Calculations on Gd3O6Y (space group R-3) with r2SCAN+rVV10 yield a crystal elongation from the Wulff construction of 1, a flatness of the equilibrium crystal habit of 1.01, a surface area fraction of the dominant form on the equilibrium crystal shape of 23 %, an area-averaged γ of the equilibrium crystal shape (ECS) of 1.46 J/m2, an energy of formation of a 5 nm nanocrystal of -3.616 eV per atom and a Wulff crystal sphericity of 0.943.
With r2SCAN, we obtain for MnO7TeV2 (space group P-1) a crystal elongation from the Wulff construction of 1.3, a flatness of the equilibrium crystal habit of 2.196, a surface area fraction of the dominant form on the equilibrium crystal shape of 56 %, an area-averaged γ of the equilibrium crystal shape (ECS) of 0.50 J/m2, an energy of formation of a 5 nm nanocrystal of -2.079 eV per atom and a Wulff crystal sphericity of 0.76.
Calculations on FeSiTa (space group Pnma) with r2SCAN yield a crystal elongation from the Wulff construction of 1.04, a flatness of the equilibrium crystal habit of 1.05, a surface area fraction of the dominant form on the equilibrium crystal shape of 38 %, an area-averaged γ of the equilibrium crystal shape (ECS) of 2.45 J/m2, an energy of formation of a 5 nm nanocrystal of -0.260 eV per atom and a Wulff crystal sphericity of 0.94.
With r2SCAN, we obtain for Hf2N2Ti (space group C2/m) a crystal elongation from the Wulff construction of 1.11, a flatness of the equilibrium crystal habit of 1.004, a surface area fraction of the dominant form on the equilibrium crystal shape of 32 %, an area-averaged γ of the equilibrium crystal shape (ECS) of 1.92 J/m2, an energy of formation of a 5 nm nanocrystal of -1.393 eV per atom and a Wulff crystal sphericity of 0.85.
With r2SCAN, we obtain for SrAlF5 (space group P21/c) a crystal elongation from the Wulff construction of 1.3, a flatness of the equilibrium crystal habit of 1.27, a surface area fraction of the dominant form on the equilibrium crystal shape of 41 %, an area-averaged γ of the equilibrium crystal shape (ECS) of 0.489 J/m2, an energy of formation of a 5 nm nanocrystal of -3.999 eV per atom and a Wulff crystal sphericity of 0.81.
With r2SCAN, we obtain for chalcopyrite magnesium silicon arsenide a crystal elongation from the Wulff construction of 1, a flatness of the equilibrium crystal habit of 1.03, a surface area fraction of the dominant form on the equilibrium crystal shape of 58 %, an area-averaged γ of the equilibrium crystal shape (ECS) of 0.752 J/m2, an energy of formation of a 5 nm nanocrystal of -0.278 eV per atom and a Wulff crystal sphericity of 0.92.
With r2SCAN, we obtain for Sc2OsSn (space group P4/mmm) a crystal elongation from the Wulff construction of 1, a flatness of the equilibrium crystal habit of 1.303, a surface area fraction of the dominant form on the equilibrium crystal shape of 24 %, an area-averaged γ of the equilibrium crystal shape (ECS) of 1.44 J/m2, an energy of formation of a 5 nm nanocrystal of -0.361 eV per atom and a Wulff crystal sphericity of 0.96.
Calculations on stannite copper zinc germanium selenide (space group I-42m) with r2SCAN+rVV10 yield a crystal elongation from the Wulff construction of 1, a flatness of the equilibrium crystal habit of 1.16, an area-averaged γ of the equilibrium crystal shape (ECS) of 0.60 J/m2, an energy of formation of a 5 nm nanocrystal of -0.318 eV per atom, a Wulff crystal sphericity of 0.95 and a proportion of the equilibrium crystal habit covered by {001} faces of 13.4 %.
With r2SCAN, we obtain for AgAsTeO6 (space group P-31c) a crystal elongation from the Wulff construction of 1, a flatness of the equilibrium crystal habit of 1.948, a surface area fraction of the dominant form on the equilibrium crystal shape of 47 %, an area-averaged γ of the equilibrium crystal shape (ECS) of 0.64 J/m2, an energy of formation of a 5 nm nanocrystal of -0.918 eV per atom and a Wulff crystal sphericity of 0.88.
With r2SCAN, we obtain for Cu4ScSn (space group F-43m) a crystal elongation from the Wulff construction of 1, a flatness of the equilibrium crystal habit of 1, an area-averaged γ of the equilibrium crystal shape (ECS) of 0.969 J/m2, an energy of formation of a 5 nm nanocrystal of -0.088 eV per atom and a Wulff crystal sphericity of 0.90.
With r2SCAN, we obtain for N6Ti5Zr (space group C2/m) a crystal elongation from the Wulff construction of 1, a flatness of the equilibrium crystal habit of 1.001, an area-averaged γ of the equilibrium crystal shape (ECS) of 1.47 J/m2, an energy of formation of a 5 nm nanocrystal of -1.770 eV per atom and a Wulff crystal sphericity of 0.81.
With r2SCAN+rVV10, we obtain for Rb3Ag3Bi2 (space group R-3m) a crystal elongation from the Wulff construction of 1, a flatness of the equilibrium crystal habit of 1.71, a surface area fraction of the dominant form on the equilibrium crystal shape of 34 %, an area-averaged γ of the equilibrium crystal shape (ECS) of 0.44 J/m2, an energy of formation of a 5 nm nanocrystal of -0.181 eV per atom and a Wulff crystal sphericity of 0.90.
Calculations on Li5N4Re (space group Pmmn) with r2SCAN+rVV10 yield a crystal elongation from the Wulff construction of 1.03, a flatness of the equilibrium crystal habit of 1.34, a surface area fraction of the dominant form on the equilibrium crystal shape of 36 %, an area-averaged γ of the equilibrium crystal shape (ECS) of 0.96 J/m2, an energy of formation of a 5 nm nanocrystal of -0.723 eV per atom and a Wulff crystal sphericity of 0.90.
Calculations on Hf4MgN5 (space group I4/m) with r2SCAN yield a crystal elongation from the Wulff construction of 1.02, a flatness of the equilibrium crystal habit of 1, an area-averaged γ of the equilibrium crystal shape (ECS) of 1.68 J/m2, an energy of formation of a 5 nm nanocrystal of -1.652 eV per atom and a Wulff crystal sphericity of 0.81.
With r2SCAN, we obtain for La2Be2O5 (lanthanum beryllate) (space group C2/c) a crystal elongation from the Wulff construction of 1.03, a flatness of the equilibrium crystal habit of 1.196, a surface area fraction of the dominant form on the equilibrium crystal shape of 30 %, an area-averaged γ of the equilibrium crystal shape (ECS) of 1.16 J/m2, an energy of formation of a 5 nm nanocrystal of -3.254 eV per atom and a Wulff crystal sphericity of 0.94.
With r2SCAN+rVV10, we obtain for As2SrZn2 (space group P-3m1) a crystal elongation from the Wulff construction of 1.053, a flatness of the equilibrium crystal habit of 1, a surface area fraction of the dominant form on the equilibrium crystal shape of 87 %, an area-averaged γ of the equilibrium crystal shape (ECS) of 0.58 J/m2, an energy of formation of a 5 nm nanocrystal of -0.698 eV per atom and a Wulff crystal sphericity of 0.84.